Relaxed structures from a DFT study of the reaction CH3CH(CH3)CH3* → CH3CH(CH2)CH3* + H* on Al-terminated γ-TiAl(110) precovered with 4.4 Al(CH3) per nm²

They can include metastable forms and reference structures, such as a clean host or a free molecule. Learned potentials proposed many of the starting structures, and made any amorphous part.

A slab (Al54C6H18Ti36), relaxed in rev-vdW-DF2 with the first 48 atoms held:
114
Lattice="12.1905 0 0 -4.0635 11.2331 0 0 0 27.5" pbc="T T F"
Al 0 1.404 6
Al 4.064 1.404 6
Al 8.127 1.404 6
Al 0 4.212 6
Al 4.064 4.212 6
Al 8.127 4.212 6
Al 0 7.021 6
Al 4.064 7.021 6
Al 8.127 7.021 6
Al 0 9.829 6
Al 4.064 9.829 6
Al 8.127 9.829 6
Ti 2.032 0 7.404
Ti 6.095 0 7.404
Ti 10.159 0 7.404
Ti 2.032 2.808 7.404
Ti 6.095 2.808 7.404
Ti 10.159 2.808 7.404
Ti -2.032 5.617 7.404
Ti 2.032 5.617 7.404
Ti 6.095 5.617 7.404
Ti -2.032 8.425 7.404
Ti 2.032 8.425 7.404
Ti 6.095 8.425 7.404
Al 0 1.404 8.808
Al 4.064 1.404 8.808
Al 8.127 1.404 8.808
Al 0 4.212 8.808
Al 4.064 4.212 8.808
Al 8.127 4.212 8.808
Al 0 7.021 8.808
Al 4.064 7.021 8.808
Al 8.127 7.021 8.808
Al 0 9.829 8.808
Al 4.064 9.829 8.808
Al 8.127 9.829 8.808
Ti 2.032 0 10.212
Ti 6.095 0 10.212
Ti 10.159 0 10.212
Ti 2.032 2.808 10.212
Ti 6.095 2.808 10.212
Ti 10.159 2.808 10.212
Ti -2.032 5.617 10.212
Ti 2.032 5.617 10.212
Ti 6.095 5.617 10.212
Ti -2.032 8.425 10.212
Ti 2.032 8.425 10.212
Ti 6.095 8.425 10.212
Al 0 1.403 11.617
Al 4.063 1.403 11.616
Al 8.127 1.404 11.616
Al 0 4.213 11.616
Al 4.063 4.213 11.617
Al 8.127 4.213 11.616
Al 0 7.02 11.617
Al 4.064 7.02 11.616
Al 8.128 7.02 11.617
Al 0 9.83 11.617
Al 4.063 9.829 11.616
Al 8.127 9.83 11.616
Ti 2.032 2.809 12.993
Ti 6.095 2.808 12.993
Ti 10.159 2.809 12.993
Ti -2.032 8.426 12.993
Ti 2.032 8.425 12.993
Ti 6.095 8.425 12.993
Ti 2.031 -0.001 13.06
Ti 6.097 0.002 13.055
Ti 10.157 0 13.055
Ti 2.032 5.618 13.059
Ti 6.097 5.618 13.055
Ti 10.157 5.615 13.056
Al -0.002 1.4 14.311
Al 4.063 1.398 14.309
Al 8.131 1.398 14.311
Al 0.002 4.219 14.31
Al 4.066 4.217 14.312
Al 8.124 4.219 14.311
Al -0.005 7.016 14.311
Al 4.067 7.014 14.309
Al 8.131 7.017 14.313
Al 0.007 9.836 14.311
Al 4.062 9.833 14.311
Al 8.124 9.837 14.309
Al 2.035 2.808 15.599
Al 6.099 2.794 15.599
Al 10.162 2.822 15.599
Al 2.035 8.406 15.599
Al 6.098 8.422 15.599
Al -2.029 8.452 15.599
C 2.018 2.816 17.576
C 6.078 2.771 17.576
C 10.146 2.834 17.577
C 2.023 8.397 17.576
C 6.077 8.415 17.576
C -2.049 8.478 17.576
H 5.551 1.876 17.944
H -2.652 9.323 17.945
H 9.745 1.884 17.965
H 1.385 2.003 17.964
H 3.029 2.689 17.991
H 7.095 2.76 17.993
H -1.033 2.969 17.988
H 9.512 3.65 17.956
H 5.556 3.656 17.971
H 1.613 3.769 17.952
H -2.489 7.55 17.973
H 5.653 7.47 17.952
H 1.333 7.629 17.959
H 3.023 8.19 17.985
H 7.089 8.522 17.994
H -1.035 8.579 17.991
H 5.459 9.24 17.963
H 1.692 9.373 17.964
